Simulation summary

- InHf3N2 in P6_3/mmc, neutral missing N atom (v_N): DFT (r2SCAN) energy of a vacancy of the most electronegative element 3.73 eV, change of the net moment by a vacancy 0.00 μB